{"compound": "α-quartz SiO2", "space_group": "P3_221", "system": "oxygen divacancy (V_O–V_O), total magnetization (μB): 1 for q = +3, 0 for q = +2, metastable minimum for q = +2", "method": "HISS", "remark": "one charge is never the lowest (negative U); an unsure charge correction; one vibration describes it poorly; such values missed their lab check", "dimensionless Huang–Rhys coupling constant S for the defect relaxing in charge state +3 from its charge +2 geometry": 32, "effective phonon energy at charge +3, +3/+2 configuration coordinate [meV]": 57, "dimensionless Huang–Rhys coupling constant S for the defect relaxing in charge state +2 from its charge +3 geometry": 91, "effective phonon energy at charge +2, +3/+2 configuration coordinate [meV]": 29, "photoluminescence linewidth at 0 K for recombination of a conduction-band electron with the defect in charge state +3 [eV]": 0.52, "FWHM at 0 K of the luminescence from hole capture by a centre of charge +2 [eV]": 0.55}
{"compound": "4H-SiC", "system": "Cl-for-C substitution next to a vanadium-for-Si substitution, 4H polytype, charge +3, spin 1/2, on the quasi-cubic site of C and the quasi-cubic site of Si, about Cs symmetry, nucleus: V with 4 C at 1.88 to 2.22 Å, 1 Cl at 2.47 Å and 3 Si at 2.57 to 2.62 Å, part of the defect and with the most spin", "method": "PBEsol on HSE06 geometries", "remark": "not checked against measurements", "vanadium-51 quadrupolar coupling C_Q [MHz]": -8.93}
{"compound": "In-Zn-O in the amorphous phase (In:Zn at. ratio 1:1)", "system": "O atom (bonded to 3 In; 2.97 Å from the defect) at interstitial H (charge -1; as H on metal; nearest metals In at 1.8 Å, In at 2.7 Å, Zn at 2.9 Å, In at 2.9 Å and Zn at 3.5 Å)", "method": "HSE06 on r²SCAN geometries", "remark": "such values missed their lab check; a learned potential made the glass; the structure isn't a minimum in HSE06; usually not the lowest form at this charge", "C_Q (e²qQ/h) of ¹⁷O [MHz]": 4.56}
{"compound": "CdTe (F-43m) with N on 6.25% of the Te sites (9.0×10²⁰ cm⁻³)", "system": "periodic array of neutral dopants, at the undoped r2SCAN+rVV10 lattice, no spin-orbit coupling", "method": "LAK on r²SCAN geometries", "remark": "not checked against measurements", "shift of the lowest split CBM level upon doping [eV]": -0.380, "spectral weight carried by the lowest level arising from the conduction-band-edge splitting [%]": 84, "doping-induced shift of the second-lowest level of the split conduction band edge [eV]": 1.483, "spectral weight of the first excited sublevel of the split conduction band minimum (CBM) [%]": 11}
{"compound": "amorphous HfO2 on monolayer MoS2", "system": "O vacancy (charge +2; 5.1 Å into the amorphous HfO2 from the interface; nearest its centre are O at 1.9 Å, O at 2.0 Å and Hf at 2.2 Å) in a stack", "method": "PBEsol on HSE06+D3(BJ) geometries", "remark": "atoms' shifts narrowly missed their lab check; one small model of the interface; includes a wider rearrangement of the stack", "initial-state O 1s core-electron binding energy shift (ΔCEBE) induced by the defect on one atom lying 2.4 Å from its centre, the higher in value of 2 classes at that radius [eV]": 0.82, "change in Hf 4f binding energy on introducing the defect (initial-state model, single atom, lower in value of 2 kinds of site 2.5 Å from the defect centre) [eV]": 0.22, "initial-state Hf 4f core-electron binding energy shift (ΔCEBE) induced by the defect on one atom lying 2.5 Å from its centre, the higher in value of 2 classes at that radius [eV]": 0.56, "change in initial-state O 1s binding energy caused by the defect at one atom 2.7 Å from its centre [eV]": 0.26, "change in initial-state O 1s binding energy caused by the defect at one atom 2.9 Å from its centre [eV]": 0.09, "change in initial-state O 1s binding energy caused by the defect at one atom 3.3 Å from its centre [eV]": 0.17}
{"compound": "In-Ga-O in the amorphous phase (In:Ga at. ratio 1:2)", "system": "In atom (neighbours O at 2.03, 2.06, 2.16, 2.22 and 2.25 Å; nearest metal Ga at 3.04 Å; 7.1 Å from the defect) at an O vacancy holding one H (charge 0; as H on metal; the missing O was bonded to 2 In and 2 Ga; nearest metals Ga at 1.7 Å, Ga at 2.3 Å, In at 2.4 Å, In at 2.6 Å and Ga at 3.6 Å)", "method": "HSE06 on r²SCAN geometries", "remark": "not checked against measurements; a learned potential made the glass; it may ionize in a larger cell; this method's Ga and In couplings were 30 to 70% too small in two measured radicals; the isotropic part lacks core polarization; this form is never the stable one in HSE06", "A_iso(¹¹⁵In) [MHz]": 192, "smallest-magnitude principal value of the ¹¹⁵In hyperfine tensor [MHz]": 185, "principal ¹¹⁵In hyperfine coupling constant of intermediate magnitude [MHz]": 186, "largest-magnitude principal value of the ¹¹⁵In hyperfine tensor [MHz]": 206}
{"compound": "bare C54-TiSi2(001)", "system": "surface Ti atom (bonded to H and 8 Si, and to Si of the adsorbate; level with the adsorbate-free surface's top heavy atom) beside intact adsorbed SiH2, coverage 0.64 per nm²", "method": "PBEsol ΔSCF on r²SCAN+rVV10 geometries", "remark": "its lab check passed, but had no case like this; the thin slab distorts; the surface is metastable, as it has a lower form; its calibration, in a metal, may not carry over", "Ti 2p3/2 core-level binding energy relative to E_F (calibrated against one experimental peak) [eV]": 453.74}
{"compound": "Al on Ti's site in a stack of amorphous ZrO2 between TiN(001) electrodes with 5.2 more O per nm²", "system": "in the electrode's outer plane at interface 1, at a site bonded to 5 N + 1 O, 8.6×10¹³ per cm²", "method": "PBEsol", "remark": "one site in one model", "Bader charge on Al [e]": 2.47}
{"compound": "Ga-Zn-O in the amorphous phase (Ga:Zn at. ratio 5:1)", "system": "Zn atom (neighbours O at 1.94, 1.99, 2.01, 2.04 and 2.41 Å; nearest metal Ga at 2.77 Å; 3.93 Å from the defect) at interstitial H (charge +1; as a hydroxyl; nearest metals Ga at 2.5 Å, Ga at 2.6 Å, Ga at 2.6 Å, Ga at 2.7 Å and Ga at 3.3 Å)", "method": "LAK ΔSCF on r²SCAN geometries", "remark": "not checked against measurements; a learned potential made the glass; includes a lasting rearrangement of the glass; without the cell's charged background, about 0.2 eV higher per unit of positive charge", "Zn 2p chemical shift in binding energy, referenced to the average of all Zn sites in the defect-free film [eV]": -0.50}
{"compound": "reaction Ni(CH2CHCH2)(Cp)* → Ni(Cp)* + CH2CHCH2* on Ni-terminated δ-Ni2Si(100) (axes b < a < c) precovered with 3.8 Cl per nm²", "system": "cell cross-section 1.05 nm^2", "method": "rev-vdW-DF2", "remark": "this method missed its lab check on clean surfaces' barriers; the barrier may be too high, as the path starts above the reactants' lowest state; the layer rearranges into a higher form than its reference, and a lower one may exist", "E_TS relative to the gas-phase reactant [eV]": -1.80}
{"compound": "Ga-Zn-O in the amorphous phase (Ga:Zn at. ratio 1:1)", "system": "Zn atom (neighbours O at 1.95, 1.98, 2.06, 2.10 and 2.44 Å; nearest metal Zn at 2.98 Å; 3.72 Å from the defect) at interstitial H (charge +1; as a hydroxyl; nearest metals Ga at 2.4 Å, Ga at 2.5 Å, Ga at 2.6 Å, Zn at 2.9 Å and Zn at 3.1 Å)", "method": "HSE06 ΔSCF on r²SCAN geometries", "remark": "not checked against measurements; a learned potential made the glass; includes a lasting rearrangement of the glass; without the cell's charged background, about 0.2 eV higher per unit of positive charge", "Zn 2p chemical shift in binding energy, referenced to the average of all Zn sites in the defect-free film [eV]": -0.07}
{"compound": "zinc-blende GaP", "space_group": "F-43m", "system": "interstitial Pt", "method": "r2SCAN", "Bader charge on Pt for defect charge state q = +2 [e]": -0.47, "Bader charge on Pt for defect charge state q = +1 [e]": -0.51, "Bader charge on Pt for defect charge state q = 0 [e]": -0.58}
{"compound": "Nb_5 on clean β-Mo2N(001)", "system": "lowest-energy structure found, unreacted with the surface", "method": "PBEsol", "remark": "the same calculation in r2SCAN+rVV10 missed its lab check", "cluster binding energy per atom vs. separated adatoms on the surface (positive = bound) [eV]": 0.73, "detachment energy of one atom to an isolated adatom [eV]": 0.80, "ΔE per atom relative to bulk metal [eV]": 0.88}
{"compound": "α-Al2O3", "space_group": "R-3c", "system": "La–O defect pair (La_Al–O_i), minimum-energy configuration at every charge state", "method": "HSE06", "remark": "the supercell may bias an open shell's anisotropy; not checked against measurements", "change in defect formation energy at -1.5% volumetric strain under hydrostatic deformation, charge state +1, Fermi level at the VBM [meV]": 659, "change in defect formation energy at +1.5% volumetric strain under hydrostatic deformation, charge state +1, Fermi level at the VBM [meV]": -642, "formation enthalpy change of the defect in charge state +1 with -2% equibiaxial strain in the (001) plane, Fermi energy at the valence-band edge [meV]": 1792, "formation enthalpy change of the defect in charge state +1 with +2% equibiaxial strain in the (001) plane, Fermi energy at the valence-band edge [meV]": -1465, "change in defect formation energy at -1% strain under uniaxial stress along [100] for charge state +1, most favorable orientation, Fermi level at the VBM [meV]": 249, "change in defect formation energy at +1% strain under uniaxial stress along [100] for charge state +1, most favorable orientation, Fermi level at the VBM [meV]": -301}
{"compound": "unpassivated CaO(100) surface", "system": "reaction Ca* + HfCl4(g) → [1 Hf in Ca's place, with 2 Cl adsorbed]* + CaCl2(g) at a top Ca atom (originally bonded to 5 O), 1.37 nm^2 surface supercell", "method": "RPBE//r²SCAN+rVV10", "remark": "not checked against measurements", "ΔE_conv [eV]": -1.94}
{"compound": "Si(100)(2×1) with two H atoms per dimer (one on each Si)", "system": "etch step (*Si)2SiI2 + HI(g) → (*Si)SiI3 + *SiH (HI breaking the Si-Si back bond; once the site has reacted with 1 HI), supercell cross-section 1.18 nm²", "method": "RPBE//r²SCAN+rVV10", "remark": "r2SCAN+rVV10 missed its lab check on barriers", "forward barrier from the adsorbed state [eV]": 1.67, "E(TS) − E(separated reactants) [eV]": 1.70, "reverse barrier [eV]": 1.84, "overall activation energy (maximum energy increase from any state to any subsequent state) [eV]": 1.70}
{"compound": "amorphous In-Ga-Zn oxide (In:Ga:Zn = 1:2:1)", "system": "O atom (bonded to 1 In, 2 Ga and 1 Zn; 3.29 Å from the defect) at an O vacancy (charge +2; the missing O was bonded to 2 In, 1 Ga and 1 Zn; nearest metals In at 2.3 Å, In at 2.5 Å, Ga at 2.5 Å, Zn at 2.5 Å and In at 3.3 Å)", "method": "r2SCAN", "remark": "such values missed their lab check; a learned potential made the glass", "C_Q (e²qQ/h) of ¹⁷O [MHz]": -2.64, "η (EFG)": 0.41}
{"compound": "amorphous In-Ga-Zn-O (In:Ga:Zn = 1:4:1)", "system": "O atom (neighbours Ga at 1.82 Å (which has 4 O), Ga at 1.93 Å (5 O), In at 2.22 Å (2 O); 3.57 Å from the defect) at an O vacancy holding one H (charge -1; as H on metal; the missing O was bonded to 1 In and 2 Ga; nearest metals Ga at 1.8 Å, Ga at 2.0 Å, In at 2.5 Å, Zn at 3.3 Å and Ga at 3.4 Å)", "method": "LAK ΔSCF on r²SCAN geometries", "remark": "not checked against measurements; a learned potential made the glass; it may ionize in a larger cell; metals trap two of the electrons, and in HSE06 such forms are almost never as stable as charge +1; without the cell's charged background, about 0.2 eV higher per unit of positive charge", "O 1s chemical shift in binding energy, referenced to the average of all O sites in the defect-free film [eV]": -0.87}
{"compound": "EI fragmentation channel e⁻ + Nb(t-C4H9)F4 → NbF4⁺ + t-C4H9 + 2 e⁻ in the gas phase", "method": "r²SCAN-D4//ωB97X-D3(BJ)", "remark": "not checked against measurements", "thermodynamic threshold (T = 0 K) [eV]": 9.96}
{"compound": "(100) HfF4", "system": "ligand transfer F* + Zn(CH3)2 → CH3* + ZnF(CH3), which hands CH3 to a top Hf atom (originally bonded to 6 F), 1.52 nm^2 surface supercell", "method": "ωB97M-V//r²SCAN+rVV10", "remark": "r2SCAN+rVV10 missed its lab check on barriers; the saddle covers only part of the step; the saddle may be that of another motion", "activation energy E_a, referenced to the adsorbed state [eV]": 0.20, "energy of the transition state relative to the isolated reactants [eV]": -0.64, "reverse barrier from the adsorbed products [eV]": 0.19, "overall barrier including desorption (largest rise from any state to a later one) [eV]": 1.98}
{"compound": "monoclinic ZrO2", "system": "Sr–vacancy defect pair (Sr_Zr–V_O), minimum-energy configuration at every charge state", "method": "HSE06", "remark": "not checked against measurements", "charge-state transition level (-/2-) referenced to the VBM [eV]": 4.86, "pressure coefficient of the energy separation from the VBM up to the (-1/-2) level [meV/GPa]": 9, "rate of change with pressure of E_C − E_T for the (-1/-2) level [meV/GPa]": -13}
{"compound": "gas-phase dissociative ionization e⁻ + WO(NMe2) → WO + NMe2⁺ (rearranged) + 2 e⁻", "method": "CCSD(T)//ωB97X-D3(BJ)", "remark": "not checked against measurements; a ground state's spin is unsure", "thermodynamic threshold (T = 0 K) [eV]": 9.18}
{"compound": "amorphous SnO2", "system": "one triplet O2 molecule, at one cell's bottleneck, in a ring of 6 Sn and 6 O atoms, centred 1.28 Å from the nearest atom of the undisturbed glass, closest contact O to O 2.15 Å, at the transition state", "method": "r²SCAN+rVV10", "remark": "a learned potential made the glass; bonds of the glass change; the search can miss sites where the gas takes an electron or reacts; a lower path may be missing; the top is approximate, as no saddle converged", "maximum guest harmonic frequency in the frozen-host approximation [1/cm]": 1390, "2nd highest guest harmonic frequency in the frozen-host approximation [1/cm]": 480, "3rd highest harmonic vibrational wavenumber of the guest in the rigid glass [1/cm]": 370, "4th highest harmonic frequency of the guest (host atoms fixed) [1/cm]": 290, "5th highest harmonic frequency of the guest (host atoms fixed) [1/cm]": 220}
{"compound": "the aqueous cleavage of the Si-O bond of Si(OH)3-OH by acetic acid", "system": "3 further explicit waters, etchant at 1 mol/L, associative path", "method": "ωB97M-V/SMD//B3LYP-D4", "remark": "this method missed its lab check; no saddle was found, so a constrained structure stands in for it", "electronic energy change from the separated reactants to the first transition state (forming the Si-O bond) [kJ mol⁻¹]": 20.5}
{"compound": "a-InGaZnO4", "system": "reaction In-O + HBr → In-Br + H-O of one molecule with one In-O bond, one 2.2 Å bond picked as representative, attacked In with 5 O and leaving O with 2 Zn + 2 In at 103°/104°/105° to the bond, unexposed site", "method": "r²SCAN+rVV10", "remark": "a learned potential made the glass", "Bader charge on the attacked In atom [e]": 1.90, "Bader charge q(O) of the leaving atom [e]": -1.26}
{"compound": "β-Si3N4(0001) (6.0 OH nm⁻², 6.0 NH nm⁻²) covered with 2.7 nm⁻² of adsorbed HCl", "system": "1.50 nm^2 surface supercell", "method": "r²SCAN+rVV10", "remark": "a rebuilt layer, which a real surface needn't reach; from a provisional projection; the starting surface has a lower form", "mean ICOHP of the intact Si–N back bonds before modification, for surface Si bonded to 1 Cl of the added atoms [eV]": -8.11, "⟨ICOHP⟩ of intact Si–N backbonds, after modification, surface Si with 1 added Cl [eV]": -8.18}
{"compound": "CO adsorbed on AlN(10-10), with one F on each top Al and one H on each top N", "system": "coverage 1.08 per nm², intact", "method": "ωB97M-V//r²SCAN+rVV10", "remark": "not checked against measurements", "adsorption energy E_ads (negative = exothermic) [eV]": -0.27}
{"compound": "clean Au(111)", "system": "ordered monolayer of the alcohol C18H38O (R-OH → RO* + ½ H2, R = octadecyl), 4.58 × 10¹⁴ molecules/cm², 1 per cell", "method": "rev-vdW-DF2", "remark": "this kind of calculation missed its lab check; such tilts were far too large; without the herringbone reconstruction", "cant angle of the chains from the surface normal [degrees]": 39}
{"compound": "Si2H6* → 2 SiH3* over I-covered, Si-terminated TaSi2(10-12) at an I density of 6.5 nm⁻²", "system": "cell cross-section 1.53 nm^2", "method": "RPBE//rev-vdW-DF2", "remark": "not checked against measurements; the surface itself rearranges; an adsorbed state may be short-lived; the layer rearranges into a higher form than its reference, and a lower one may exist; the search may have missed a lower arrangement of the layer", "energy change of the surface reaction, each species adsorbed on its own [eV]": 2.30}
{"compound": "hydroxylated monoclinic HfO2(-111), with 2.3 terminal OH and 2.3 bridging OH per nm²", "system": "band of the symmetric In-C stretch of CH3 bonded to In (one mode per cell) at the reacting site after the step O-H* + InMe3 → O-InMe2* + CH4, 1.3 nm² cell", "method": "rev-vdW-DF2", "remark": "the product may have lower forms", "d_avg of the bonds involved in the stretching mode [angstrom]": 2.167}
{"compound": "In-Zn-O in the amorphous phase (In:Zn at. ratio 2:1)", "system": "Zn atom (bonded to 3 O at 1.87 to 1.97 Å), quenched sample no. 6, free of defects", "method": "LAK on r²SCAN geometries", "remark": "such values missed their lab check; a learned potential made the glass", "zinc-67 quadrupolar coupling C_Q [MHz]": 50.4}
{"compound": "reaction Ru(EtCp)(dmpd)* → Ru(EtCp)* + dmpd* on Ru(10-15) precovered with 5.9 NH per nm²", "system": "1.69 nm² cell, dmpd: 2,4-dimethylpentadienyl", "method": "r²SCAN+rVV10//rev-vdW-DF2", "remark": "the same calculation in rev-vdW-DF2 missed its lab check on clean surfaces' barriers; the layer rearranges into a higher form than its reference, and a lower one may exist; the search may have missed a lower arrangement of the layer", "reaction barrier measured from the adsorbed reactant [eV]": 0.76, "E_TS relative to the gas-phase reactant [eV]": -1.62}